Simulation summary

We ran SCAN on monoclinic NaLi3Nb4O12 [C2] (remark: doubtful: it includes the strain energy of another functional's geometry) and found that its ΔE_mix vs. C2/c LiNbO3 and C2/c NaNbO3 is -13.20 meV/atom.